At the the study of a defect (r2SCAN, against HSE06's band edges) level, Co_i in CdCuAgGeSe4 (space group I-4, #82) shows a mid-gap defect formation energy in the most favourable chemical-potential limit of 1.74 eV and a ΔEf of the interstitial (EF at mid-gap, μ of the pure element) of 1.18 eV.
At the r2SCAN level, Zr3Pd (space group Cmcm) shows a ρ of 7.45 g cm⁻³, a decomposition energy (negative if stable) of 25 meV atom⁻¹, a cohesive energy Ec of 5.64 eV atom⁻¹ and a Fermi-level density of states of 1.04 per eV per atom.
According to r2SCAN+rVV10, Ho3AlC3 (space group Pmma) (remark: 4f moments left out) has a net magnetization of 0.00 Bohr magnetons per atom.
At the r2SCAN+rVV10 level, Sn2Zn2SbP3 (space group C2, #5) shows a formation energy from the elements of -0.19 eV atom⁻¹.
According to r2SCAN, a (001)-oriented Mg2BaO3 surface (space group Immm, #71) has a surface formation energy of 0.93 J/m2.
According to HSE06, Cu3MnBr6O18 (space group P-1, #2) has a computed minimum vertical gap between the valence and conduction bands of 0.19 eV.
At the HSE06 level, Cu2MgSiTeSe3 (space group Pmn21) shows a computed minimum vertical gap between the valence and conduction bands of 1.90 eV.
According to r2SCAN, TaAl2 (space group Pnma) has a vF (rms) of 4.86 10⁵ m/s, a plasma energy along the a direction of 4.04 eV, a b-axis plasma frequency of 4.33 eV and an intraband plasma frequency for c-axis polarisation of 3.38 eV.
At the HSEsol level, Ag16CdBe7Si8Te32 (space group I-4) shows a computed band gap of 1.66 eV.
According to r2SCAN+U, V_Mn⁰ in Mn3OF5 (space group C2/m, #12) (Mn-rich conditions) has a formation energy E_f of 4.59 eV.
According to r2SCAN, BeLa2BaO5 (space group P21/c, #14) has a modulus of rigidity (G) of 59 GPa and a modulus of elasticity in tension of 152 GPa.
According to the study of a defect (r2SCAN, against HSE06's band edges), S_i in HfZn2O4 (space group C2/m, #12) has a mid-gap defect formation energy in the most favourable chemical-potential limit of 3.06 eV and a ΔEf of the interstitial (EF at mid-gap, μ of the pure element) of 2.51 eV.
At the HSE06 level, Sr6Y2Al4O15 (space group C2) shows a computed minimum vertical gap between the valence and conduction bands of 5.80 eV and a computed fundamental gap including spin–orbit effects of 5.72 eV.
According to HSE06, CdBa2Se3 (space group Pnma, #62) has a computed band gap of 2.54 eV.
At the r2SCAN level, ZnCuSmAs2 (space group P3m1, #156) shows a volume per atom of 20.0 Å3/atom.
At the HSE06 level, chalcopyrite copper gallium telluride shows a volume per atom of 27.6 Å3/atom.
According to r2SCAN, AlCoMn2 (space group F-43m, #216) has a γ (most stable face and termination) of 1.86 J/m2 and a work function ϕ of the energetically favoured termination of the easiest-to-form crystal face of 4.58 eV.
At the r2SCAN level, Co2NbB4 (space group Immm, #71) (remark: another defect is cheaper) shows an energy cost of the most favourable interchange of two atoms of different species of 3.85 eV.
According to r2SCAN, a (221)-oriented OsTcTi2 surface (space group Fm-3m, #225) has a work function of 3.99 eV.
According to HSE06 with spin-orbit coupling, BiInSr (space group P4/nmm, #129) has a SOC-induced band gap narrowing (HSE06) of 0.00 eV.
At the r2SCAN level, Cr3B4 (space group Immm, #71) shows a bulk modulus of 215 GPa.
At the r2SCAN level, a (001)-oriented surface of magnesium selenate (MgSeO4) (space group Cmcm, #63) shows a surface formation energy of 0.77 J/m2.
According to HSE06, BaCdAsF (space group P4/nmm) has a computed minimum vertical gap between the valence and conduction bands of 1.65 eV.
At the r2SCAN+rVV10 level, Ba2Ca2As2O (space group I4/mmm) shows a bulk modulus of 51 GPa.